Computed values

Formula, System, Theory, Remark, log10(k/s⁻¹) from the adsorbed state at 400 °C
a-SiO2 slab with 4.1 surface OH per nm², "reaction O-H* + MoCl5 → O-MoCl4* + HCl at a full inhibitor layer of butyltrihydroxysilane (bound by Si(nBu)(OH)3 + H* → SiC4H11O2* + H2O; 2.8 per nm²), less one molecule per cell,, surface cell area 1.45 nm², p = 10 Pa", transition-state theory on rev-vdW-DF2//r2SCAN+rVV10, not checked against measurements; one patch of a glass that a learned potential made; the slab has a lower form; with estimated vibrations, 3.5